DFT results

AM05 gives La2PdAs2 (P63/mmc) (at 1 GPa) a DOS near E<sub>F</sub> (about ±0.2 eV) of 0.229 states/eV per atom.
hybrid DFT (HSE06) predicts that ordered In<sub>0.2</sub>Al<sub>0.8</sub>P<sub>0.2</sub>Sb<sub>0.8</sub> (R3m, no. 160) (constrained to the GaAl<sub>4</sub>PSb<sub>4</sub> lattice) has a computed electronic band gap of 0.37 eV.
DFT (PBEsol) gives MoZnF<sub>6</sub> (R-3, no. 148) a cell length a of 5.153 Å, a c of 13.93 Å, a ρ of 4.283 g/cm3 and an average distance from each atom to its closest neighbor of 1.963 Å.
hybrid DFT (HSE06) predicts that W2P3 (C2/m) has a cell volume per atom of 15.3 A^3/atom.